When a neutral vacant Te site in 1T'-tantalum ditelluride (C2/m, No. 12) (4i site at (0.29, 0, 0.38), Te-rich conditions) is calculated with r2SCAN+rVV10, the ΔE_f without atomic relaxation is 2.84 eV and the change in total magnetic moment is 0.0 μB. We ran r²SCAN on L10 platinum manganese and found that its D(E_F) with spin-orbit interaction is 0.09 per eV per atom and its E_coh with spin-orbit coupling is 4.93 eV per atom. We ran r2SCAN+rVV10 on the (010) surface plane of C₁₁H₁₈CdO₁₀ (P-1, No. 2) (terminated by 4 H (out of H₄O), with H, CHO, O (out of H₄O) and H beneath, from the bulk band edges) and found that its ionization energy is 5.62 eV. We ran r2SCAN with HSE06 band edges on interstitial H in CaMg3(CO3)4 (R32) and found that its (+1/-1) level relative to the valence band maximum is 3.68 eV and its (+1/-1) level's depth below the conduction band minimum is 3.35 eV. When InSiTe (R-3m, No. 166) is calculated with HSE06, the theoretical monolayer band gap is 1.53 eV. We ran r²SCAN on a self-trapped hole in thortveitite-type Sc2Ge2O7 (C2/m) (remark: The perfect crystal gains by a distortion that a defect or a carrier set off in another calculation, so it is probably unstable at 0 K, and these numbers are for the undistorted form) and found that its E_ST is 1.42 eV, its energy level above the valence band maximum is 3.13 eV, its energy cost of the lattice distortion is 1.63 eV and its hopping activation energy E_a is 0.72 eV. When the (110) surface plane of PdTe₂O₅ (C2/c, No. 15) (terminated by Te (out of TeO₂), with O, 2 O (out of TeO₂) and Te beneath) is calculated with r2SCAN+rVV10, the tensile surface stress τ averaged over in-plane directions is 0.6 N/m. When a defect pair of an Al atom occupying a Zn lattice site and a H interstitial defect in zinc(II) oxide (ZnO) is calculated with PBE0, the binding energy of the complex ((Al_Zn–Hᵢ)•• from Al_Zn• + Hᵢ•, energy released on pairing) is -0.53 eV.